{"formula": "rocksalt hafnium mononitride", "sg": "Fm-3m", "case": "Pd_Hf, 1 of 16 replaced", "xc": "hybrid DFT (HSE06)", "remark": "doubtful", "ΔE_sub [eV]": 3.7}
{"formula": "orthorhombic molybdenum diphosphide", "sg": "Cmc2_1", "case": "Al_Mo, 1 of 12 replaced", "xc": "SevenNet-l3i5 (machine-learned potential)", "ΔE_sub [eV]": 1.5}
{"formula": "cubic antiperovskite Ca3GeO", "sg": "Pm-3m", "case": "Na_Ca, 1 of 24 replaced", "xc": "PET-OMat-S+D3(BJ) (machine-learned potential)", "remark": "doubtful: the cell's symmetry or starting geometry may have kept it from a lower structure", "ΔE_sub [eV]": 0.9}
{"formula": "cubic antiperovskite Sr3SnO", "case": "Si_Sn, 1 of 7 replaced", "xc": "DFT (PBEsol)", "ΔE_sub [eV]": 1.1}
{"formula": "tetragonal Li2HgSnTe4", "sg": "I-42m", "case": "Cd_Hg, 1 of 4 replaced", "xc": "hybrid DFT (HSE06)", "remark": "doubtful: it includes the strain energy of another functional's geometry", "ΔE_sub [eV]": -0.6}
{"formula": "orthorhombic BaAu2O2", "sg": "Fddd", "case": "Sr_Ba, 1 of 6 replaced", "xc": "DFT (r2SCAN)", "ΔE_sub [eV]": 0.2}
{"formula": "Ti3B4", "sg": "C2/m", "case": "Al substituting for B (3-fold site), 1 in 20", "xc": "DFT (r2SCAN)", "ΔE_sub [eV]": 3.8}
{"formula": "Cd4STe3", "sg": "Pmm2", "case": "Cl substituting for S, 1 in 4", "xc": "DFT (PBEsol)", "ΔE_sub [eV]": 0.4}
{"formula": "hexagonal Hf2NiAl3", "sg": "P6_3/mmc", "case": "Mo_Hf, 1 of 12 replaced", "xc": "DFT (PBEsol)", "ΔE_sub [eV]": 0.5}
{"formula": "Mg2Cd3HgTe6", "sg": "P-4m2", "case": "In substituting for Mg, 1 in 8", "xc": "DFT (PBEsol)", "remark": "doubtful", "ΔE_sub [eV]": 1.6}
{"formula": "orthorhombic Ti2Pd2InSb", "sg": "Fdd2", "case": "Ge_In, 1 of 4 replaced", "xc": "DFT (PBEsol)", "ΔE_sub [eV]": -0.2}
{"formula": "WAl5", "sg": "P6322", "case": "Cr substituting for W, 1 in 6", "xc": "DFT (r2SCAN)", "ΔE_sub [eV]": 0.7}
{"formula": "VGa3", "sg": "I4/mmm", "case": "Hg substituting for Ga (site 2 of 2), 1 in 27", "xc": "DFT (LDA)", "remark": "doubtful: it includes the strain energy of another functional's geometry", "ΔE_sub [eV]": 0.8}
{"formula": "alpha-magnesium sesquicarbide", "case": "Y_Mg, 1 of 16 replaced", "xc": "DFT (r2SCAN)", "ΔE_sub [eV]": 0.1}
{"formula": "orthorhombic HfSnTe4", "sg": "Cmc2_1", "case": "Se_Te (site 4 of 4), 1 of 24 replaced", "xc": "r2SCAN+D3(BJ)", "ΔE_sub [eV]": -0.4}
{"formula": "trigonal ScCo2ZnGe2", "sg": "P-3m1", "case": "Cd_Zn, 1 of 6 replaced", "xc": "DFT (PBEsol)", "ΔE_sub [eV]": 1.3}
{"formula": "monoclinic MgNiP2O7", "sg": "C2", "case": "N_O (site 1 of 4), 1 of 21 replaced", "xc": "GAM", "ΔE_sub [eV]": 4.1}
{"formula": "CoNi7Si2Ge2", "sg": "Pm", "case": "Ga substituting for Si (next to 10 Ni), 1 in 4", "xc": "MACE-MPA-0 (machine-learned potential)", "ΔE_sub [eV]": 0.6}
{"formula": "LiBr", "sg": "F-43m", "case": "I substituting for Br, 1 in 27", "xc": "DFT (LDA)", "remark": "doubtful: it includes the strain energy of another functional's geometry", "ΔE_sub [eV]": 0.6}
{"formula": "monoclinic In2Al5As5Sb2", "sg": "Cm", "case": "Pb_In (site 2 of 2), 1 of 6 replaced", "xc": "hybrid DFT (HSE06)", "remark": "doubtful: it includes the strain energy of another functional's geometry", "ΔE_sub [eV]": 1.6}
{"formula": "tetragonal Nb3Cr5N4", "sg": "P4mm", "case": "vanadium-for-chromium substitution (site 2 of 5), 1 of 20 replaced", "xc": "SevenNet-0 (machine-learned potential)", "ΔE_sub [eV]": -0.2}
{"formula": "rhombohedral Cr2MoVO6", "sg": "R3", "case": "Au_Cr (site 2 of 2), 1 of 8 replaced", "xc": "hybrid DFT (HSE06)", "ΔE_sub [eV]": 6.8}
{"formula": "tetragonal Pt3Cu2Al3", "sg": "P4mm", "case": "Cd_Cu (next to 8 Al and 4 Pt), 1 of 8 replaced", "xc": "DFT (PBEsol)", "ΔE_sub [eV]": 0.7}
{"formula": "tetragonal ordered CuGa0.5Al0.5Te2", "sg": "I-42m", "case": "Pb_Cu, 1 of 8 replaced", "xc": "r2SCAN+SOC", "remark": "doubtful", "ΔE_sub [eV]": 1.5}